First-principles data

| crystal | space group | theory | result |
|---|---|---|---|
| CdGaSbS | R3m, no. 160 | DD-r2SCANH with spin-orbit coupling | DD-r2SCANH minimum direct gap minus fundamental gap 0.00 eV |
| diphosphoryl tetrafluoride(111) surface | Cmcm, no. 63 | r2SCAN+rVV10 | surface formation energy 0.11 J/m^2 |